LDA run on RbKMg2Bi2 (P4mm, no. 99), neutral V_Mg defect, supercell size: 24 atoms (remark: doubtful) finished: total spin moment per cell = 0.222 μ_B, largest local spin magnetic moment μ_spin = 0.061 μ_B
r2SCAN+rVV10 run on IrAg2Zn5 (C2/m, no. 12), Fe_Ir defect, substitution level 1/4 (remark: doubtful) finished: total spin moment per cell = 2.481 μ_B